Simulation summary

Compound; Space group; Method; Lowest zone-centre optic mode frequency (negative when imaginary) [cm⁻¹]
PdNiInBi; P4mm, no. 99; SevenNet-0 (machine-learned potential); 31.41
KAgO₂; C2/m, no. 12; vdW-DF2; 100.6
AgScSeTe; R3m; PET-OMat-S+D3(BJ) (machine-learned potential); 60.41
BaCuZn₃; Pm3̄m, no. 221; DFT-HSE06; -36.66